Computed values

optB88-vdW//r2SCAN+rVV10 predicts that MoO2Cl2 adsorbed on a full inhibitor layer of hexamethyldisilazane (bound by SiMe3(NHSiMe3) + H* → SiC3H9* + SiC3H11N; 2.7 per nm²), less one molecule per cell, on OH-terminated amorphous Al2O3 (7.2 OH nm⁻²) (cell footprint 1.11 nm²) (remark: not checked against measurements; one patch of a glass that a learned potential made; the slab has a lower form) has an adsorption energy of the intact molecule, negative when bound of -1.20 eV.
optB88-vdW//r2SCAN+rVV10 predicts that diethylzinc adsorbed on a full inhibitor layer of (dimethylamino)trimethylsilane (bound by SiMe3(NMe2) → SiC5H14N* + ½ H2; 2.0 per nm²) on bare Mo(110) (1.54 nm² cell) (remark: not checked against measurements; the adsorbed precursor has a lower state, perhaps behind a barrier; the inhibitors move aside, over an unknown barrier) has an adsorption energy of the intact molecule, negative when bound of -1.01 eV.